With revTPSS, we obtain for a neutral Au interstitial in PtAu2 (I4/mmm) (27-atom cell) (remark: doubtful) a N(E) within ~0.4 eV of EF of 0.573 states/eV per atom.

Calculations on bismuth replacing hafnium (site 2 of 2) in BaHf3N4 (#194) (1 in 18) with HSE yield a N(E) within ~0.4 eV of EF of 0.217 states/eV per atom.

With r²SCAN, we obtain for Ge substituting for Si (5-fold site) in LaFeSi2 (Cmcm) (1 in 16) a N(E) within ~0.4 eV of EF of 0.554 states/eV per atom.

Calculations on Nb6WCN6 (#156) with DFT-LDA yield a N(E) within ~0.4 eV of EF of 0.172 states/eV per atom.

With HISS, we obtain for Ta3WS7Se (Cm) a N(E) within ~0.4 eV of EF of 0.416 states/eV per atom.

Calculations on Ru5PdGa6 (#12) with r²SCAN yield a N(E) within ~0.4 eV of EF of 0.560 states/eV per atom.

Calculations on fluorine replacing oxygen (site 14 of 15) in Magnéli phase Ti8O15 (1 in 30) with HSE (remark: doubtful: the cell isn't fully relaxed) yield a N(E) within ~0.4 eV of EF of 0.006 states/eV per atom, a total spin moment ms of the cell of 5 μB and a highest spin magnetic moment among all atomic sites of 0.705 μB.

Calculations on a neutral P-on-In antisite (4-fold site) in In2Al2N3P (P3m1) (32-atom cell) with r2SCAN+SOC yield a N(E) within ~0.4 eV of EF of 0.064 states/eV per atom.

With v2-sregTM, we obtain for Sr2Au3Ga4Bi (P-4m2) a N(E) within ~0.4 eV of EF of 0.383 states/eV per atom.

Calculations on iron replacing tantalum (site 2 of 2) in 4H(b)-tantalum diselenide (1 in 12) with HSE yield a N(E) within ~0.4 eV of EF of 0.357 states/eV per atom.

Calculations on ordered Hf0.5Zr0.5Fe2 (#216) with DFT-LDA yield a N(E) within ~0.4 eV of EF of 1.045 states/eV per atom, a degree of spin polarisation around EF of -16.58 % and a highest spin magnetic moment among all atomic sites of 1.717 μB.

With HISS, we obtain for niobium replacing molybdenum (site 2 of 4) in Mo9Pt2Ag (#10) (1 in 18) a N(E) within ~0.4 eV of EF of 0.571 states/eV per atom.

Calculations on Au13Cu3 (#38) with r2SCAN+SOC yield a N(E) within ~0.4 eV of EF of 0.295 states/eV per atom.

Calculations on rhenium replacing molybdenum (site 1 of 2) in δ-molybdenum mononitride (#186) (1 in 16) with HSE yield a N(E) within ~0.4 eV of EF of 0.258 states/eV per atom.

Calculations on a neutral gold vacancy (site 2 of 2) in TaAu4 (#12) (30-atom cell) with HSE yield a N(E) within ~0.4 eV of EF of 0.500 states/eV per atom.

With LAK, we obtain for vanadium replacing scandium in AlB2-type scandium diboride (#191) (1 in 8) a N(E) within ~0.4 eV of EF of 0.233 states/eV per atom.